Calculated properties

| compound | case | theory | remark | result |
|---|---|---|---|---|
| a-SiO$_{2}$ slab carrying 1.4 free OH per nm² of surface | etch step (*O)3Si(OH) + HF(g) + H2O(g) → (*O)2SiF(OH) + *OH + H2O(g) (HF breaking the Si-O back bond, with H2O as the proton's relay), at the Si that starts bonded to O at 1.62, O at 1.63, O at 1.65 and O at 1.66 Å, whose 1.66 Å bond breaks, 1.45 nm² cell | rev-vdW-DF2//r2SCAN+rVV10 | not checked against measurements; one patch of a glass that a learned potential made; one site of one small amorphous model; the surface is metastable, as it has a lower form | relative energy of the adsorbed product state (separated reactants = 0) -2.40 eV |
| surface step RhCl(CO)$_{2}$* + AlH$_{2}$* → Rh(CO)$_{2}$* + AlH$_{2}$Cl* on the Al/Rh-terminated (110) face of RhAl | - | rev-vdW-DF2 | this method puts whole depositions too far uphill | reaction energy relative to isolated adsorbed species, without coadsorbate interactions -1.30 eV |
| C$_{2}$H$_{5}$* dissociation into CH$_{3}$* and CH$_{2}$* on the Al/Ir-terminated IrAl(110) surface | - | rev-vdW-DF2 | not checked against measurements | reaction energy relative to isolated adsorbed species, without coadsorbate interactions 0.37 eV |
| Ru(0001) precovered with one monolayer of H in threefold fcc hollows | reaction MoO2Cl2 → MoOCl2* + O*, 1.01 nm² cell | r2SCAN+rVV10 | not checked against measurements | ΔE$_{r}$ for forming the adsorbed products from the non-interacting reactants, with the surface annealed 0.27 eV |
| *Al(C$_{2}$H$_{5}$)Cl → *Al(C$_{2}$H$_{5}$) + *Cl on Al$_{3}$Ti(110) (Al-terminated) | - | r2SCAN+rVV10//rev-vdW-DF2 | this method puts whole depositions too far uphill | reaction energy relative to isolated adsorbed species, without coadsorbate interactions 0.27 eV |
| the reaction SiF4* → SiF3* + F* on Si-terminated CoSi2(111) | - | optB88-vdW//rev-vdW-DF2 | not checked against measurements | reaction energy relative to isolated adsorbed species, without coadsorbate interactions -0.40 eV |
| CH$_{3}$CHC(a) → CH$_{2}$CHC(a) + H(a) on the Co(0001) facet | - | rev-vdW-DF2 | not checked against measurements | reaction energy relative to isolated adsorbed species, without coadsorbate interactions -0.06 eV |
| CH$_{2}$NH(a) → CH$_{2}$N(a) + H(a) on the Pt(111) facet | - | rev-vdW-DF2 | not checked against measurements | reaction energy relative to isolated adsorbed species, without coadsorbate interactions 0.15 eV |
| pristine Cu(111) | reaction [CH3S]* + Ru(EtCp)2 → EtCp* + [CH3S]Ru(EtCp)* (Ru(EtCp)2 = bis(ethylcyclopentadienyl)ruthenium) at a full inhibitor layer of methanethiol (bound by MeSH → CH3S* + ½ H2; 6.1 per nm²), 1.48 nm² cell | r2SCAN+rVV10 | not checked against measurements; a product has no bond to the surface, and might desorb | ΔE, separated reactants → adsorbed products 1.11 eV |
| CH$_{2}$CHCHCH(a) → CH$_{2}$CHCHC(a) + H(a) on the Rh(111) facet | - | optB88-vdW//rev-vdW-DF2 | not checked against measurements | reaction energy relative to isolated adsorbed species, without coadsorbate interactions -0.09 eV |
| clean Ge(001)-2×1 | reaction Si (second layer) + Ge (top layer) → Si (top layer) + Ge (second layer) (direct exchange between the top two layers; the two bonded atoms swap places directly, with no adatom or vacancy to help), 2.56 nm² cell | HSE06-D3(BJ)//r2SCAN+rVV10 | not checked against measurements | reaction energy 0.30 eV; reaction energy to the product at the most stable site found 0.17 eV |
| the reaction Mo((CH3)3CN)(N(CH3)2)2* → Mo((CH3)3CN)(N(CH3)2)* + N(CH3)2* on Mo(321) | - | rev-vdW-DF2 | this method puts whole depositions too far uphill; a ligand is bound by another atom than usual | reaction energy relative to isolated adsorbed species, without coadsorbate interactions -1.32 eV |
| reaction TiCpCl3* → Ti(cyclo[CCHCHCHCH])Cl3* + H* on Si-terminated C49-TiSi2(021) (axes a < c < b) | - | r2SCAN+rVV10//rev-vdW-DF2 | this method puts whole depositions too far uphill | reaction energy relative to isolated adsorbed species, without coadsorbate interactions -0.72 eV |
| WH(a) → W(a) + H(a) dissociation step on the W(110) facet | - | rev-vdW-DF2 | this method puts whole depositions too far uphill | reaction energy relative to isolated adsorbed species, without coadsorbate interactions -0.25 eV |
| CCHCH$_{2}$CCCHCHC* + O* → CCHCHCCCH$_{2}$CC* + OH* on Ir(211) | - | optB88-vdW//rev-vdW-DF2 | not checked against measurements | reaction energy relative to isolated adsorbed species, without coadsorbate interactions 0.23 eV |
| reaction SiFI(a) → SiF(a) + I(a) on δ-Ni$_{2}$Si(100), Ni termination, b < a < c axis convention | - | RPBE//rev-vdW-DF2 | not checked against measurements; an adsorbate has partly split | reaction energy relative to isolated adsorbed species, without coadsorbate interactions -0.40 eV |
| reaction of adsorbed NH$_{2}$ with adsorbed O to form adsorbed NH and adsorbed OH on the Al-terminated (110) facet of Al$_{3}$Ta | - | r2SCAN+rVV10//rev-vdW-DF2 | not checked against measurements | reaction energy relative to isolated adsorbed species, without coadsorbate interactions 0.40 eV |
| hydroxylated ZrO$_{2}$ (monoclinic) (001), 7.5 bridging OH/nm^2 | reaction O-H* + O-Hf(NMe2)3* → (O)2Hf(NMe2)2* + HNMe2 (later ligand exchange; following O-H* + Hf(NMe2)4 → O-Hf(NMe2)3* + HNMe2; the grafted Hf is bonded to two O and one OH of the surface), 1.07 nm² cell | rev-vdW-DF2//r2SCAN+rVV10 | not checked against measurements; other bonds change too | ΔE to the non-interacting products (reaction energy) 0.61 eV; reaction energy, final state = products on the surface before desorption -0.29 eV; energy needed to release the adsorbed product into the gas phase 0.90 eV |
| reaction TiCpCl2* + AlH(CH3)2Cl* → Ti(CH3)CpCl2* + AlH(CH3)Cl* on Al-terminated γ-TiAl(110) | - | r2SCAN+rVV10//rev-vdW-DF2 | this method puts whole depositions too far uphill; the energy of spin polarization is rev-vdW-DF2's; a bond is so stretched that an adsorbate may be little more than its pieces; the slab's lower magnetic state isn't used | reaction energy relative to isolated adsorbed species, without coadsorbate interactions 0.69 eV |
| GaN(0001), with three F for every four top Ga atoms | etch step *GaF2 + *N + HF(g) + H2O(g) → *GaF2-F + *N-H + H2O(g) (HF splitting its H-F bond over GaF2 and N, with H2O as the proton's relay), 1.05 nm² cell | ωB97M-V//r2SCAN+rVV10 | not checked against measurements; other bonds change too; the polar slab has an unscreened field | overall reaction energy, separated reactants to separated products -0.83 eV |
| surface reaction C$_{2}$H$_{4}$* → CH$_{2}$CH* + H* on the Si-terminated PtSi(011) surface (axes b < a < c) | - | RPBE//rev-vdW-DF2 | not checked against measurements | reaction energy relative to isolated adsorbed species, without coadsorbate interactions 0.38 eV |
| reaction C$_{2}$H$_{5}$* → C$_{2}$H$_{4}$* + H* on Ru/Si-terminated CsCl-type RuSi(110) | - | RPBE//rev-vdW-DF2 | not checked against measurements | reaction energy relative to isolated adsorbed species, without coadsorbate interactions 0.23 eV |
| the reaction Ta(CH3O)* + H* → Ta* + CH3OH* on N-terminated ε-TaN(10-11) | - | r2SCAN+rVV10//rev-vdW-DF2 | this method puts whole depositions too far uphill | reaction energy relative to isolated adsorbed species, without coadsorbate interactions 2.41 eV |
| reaction MoBr$_{4}$* + Si* → MoBr$_{3}$* + SiBr* on Si-terminated tetragonal MoSi$_{2}$(112) | - | optB88-vdW//rev-vdW-DF2 | this method puts whole depositions too far uphill; the surface itself rearranges | reaction energy relative to isolated adsorbed species, without coadsorbate interactions -1.30 eV |